formula	symmetry	system	theory	remark	result	measured
YGe2	No. 63	-	DFT-r2SCAN	-	plasma frequency anisotropy ωp,mid/ωp,max along the principal axes 0.91; integrated solar absorptance A_sol of an optically flat surface 41 %; luminous transmittance in daylight (10 nm film) 34 %; LSPR quality factor −ε′/ε″ (λ = 633 nm) 0.27; power reflection coefficient at 633 nm 54 %; difference in %R between polarizations (λ = 633 nm) 22 points	-
MnSiO3 clinopyroxene	-	-	HSE06, on the structure from r2SCAN+U, of the electrons alone, at long wavelengths	-	double refraction 0.032; refractive index 1.738	MnSiO3 (rhodonite, P-1): size of the birefringence 0.014 (natural gem material), refractive index 1.733 (at 589 nm)
LiAgCdSnSe4	No. 82	-	DFT-r2SCAN	-	shear modulus μ 14 GPa; E 37 GPa	-
AlAsO4	I41md	temperature: 300	Boltzmann equation in PET-MAD, on a structure that the potential relaxed and DFT didn't	-	mean phonon thermal conductivity κph at 300 K from the Peierls-Boltzmann equation with a learned interatomic potential 26.62 W m⁻¹ K⁻¹; largest eigenvalue of the κl tensor at 300 K (MLIP + BTE) 31.12 W m⁻¹ K⁻¹; lattice thermal conductivity along the least conductive direction at 300 K (BTE, machine-learned potential) 24.36 W m⁻¹ K⁻¹; lattice thermal conductivity anisotropy ratio κ_max/κ_min at 300 K (BTE, machine-learned potential) 1.28; mean phonon thermal conductivity κph at 300 K for isotopically pure material (Boltzmann transport, machine-learned force field) 26.65 W m⁻¹ K⁻¹; mode-averaged relative phonon linewidth ⟨Γ/ω⟩ (MLFF + BTE, 300 K) 0.86 %	-
Nb7O12F9	No. 148	-	DFT-r2SCAN	-	formation energy from the elements -3.13 eV per atom	-
ZnAl2GeN4	No. 121	(102) surface	DFT-r2SCAN	-	ionisation energy 5.34 eV	-
cotunnite-type CaF2	-	(011) surface	DFT-r2SCAN	-	surface energy 0.66 J m⁻²	CaF2 (Fm-3m): surface energy 0.45 J/m² (298 K)
PbV2O6	No. 12	-	r2SCAN+U	-	V/N 15.3 Å^3/atom	-
CsLiS	P4/nmm	-	DFT-r2SCAN	-	volumetric mass density 3.64 g/cc; energy relative to the most stable decomposition products -12 meV atom⁻¹; cohesive energy of the solid 3.12 eV per atom	-
Au3Hg	P-3m1	-	DFT-r2SCAN	-	magnetic moment 0.00 μB per atom	-
Ca3Ag4I10	No. 2	(01-1) surface	DFT-r2SCAN	perhaps lowered by a distortion	surface energy 0.15 J m⁻²	-
Cs3KRe2N6	No. 39	-	Boltzmann equation in r2SCAN	-	fraction of the phonon thermal conductivity carried by interband tunneling at 300 K (r2SCAN BTE) 17.49 %; κph anisotropy ratio (max/min, 300 K, r2SCAN-BTE) 3.34; minimum over directions of the lattice thermal conductivity κl at 300 K from r2SCAN Boltzmann transport 0.52 W m⁻¹ K⁻¹; average frequency-normalised phonon linewidth at 300 K (Boltzmann transport, r2SCAN) 4.06 %; directionally averaged lattice contribution to the thermal conductivity at 300 K (DFT, r2SCAN) 0.93 W m⁻¹ K⁻¹	-
Ba3Al6Si2O16	No. 5	-	DFT-r2SCAN	-	energy relative to the most stable decomposition products 37 meV atom⁻¹	-
Rb2In2Sb2I	No. 139	-	DFT-PBEsol	-	magnetic moment 0.00 μB per atom	-
K2Cd2(SO4)3	P213	-	HSE06, of the electrons alone, at long wavelengths	-	double refraction 0.000; refractive index 1.556	-
3R-CuRhO2	-	temperature: 300, mass of: O, mass: 48.0	Boltzmann equation in r2SCAN+U, with O's mass set to 48	-	fraction of κL due to wave-like tunneling at 300 K from the r2SCAN+U Boltzmann transport equation with one element's atomic mass altered 0.20 %; four-phonon scattering fraction for heat-carrying phonons at 300 K (BTE, r2SCAN+U, one element's mass changed) 19.9 %; mean free path Λ50 at which the normalised cumulative κ_lat reaches 0.5 (r²SCAN+U BTE, one element's mass modified, T = 300 K) 66.4 nm; κL along a at 300 K (r2SCAN+U BTE, one element's mass changed) 44.12 W m⁻¹ K⁻¹; b-axis lattice thermal conductivity κl at T = 300 K from Boltzmann transport theory in r2SCAN+U, with one element assigned a different mass 44.12 W m⁻¹ K⁻¹; c-axis lattice thermal conductivity at 300 K from the Boltzmann transport equation in r2SCAN+U with the atomic mass of one element modified 39.91 W m⁻¹ K⁻¹	-